{"formula": "diamond-cubic Ge", "sg": "Fd-3m", "case": "N on Ge's site next to interstitial O, at the measured lattice, charge +1, Cs symmetry", "xc": "r²SCAN", "average O–Ge bond length (2 bonds of the defect O, 64-site supercell, single k-point) [Å]": 1.774, "average N–Ge bond length (2 bonds of the defect N, 64-site supercell, single k-point) [Å]": 2.045, "total spin magnetic moment [μB]": 0}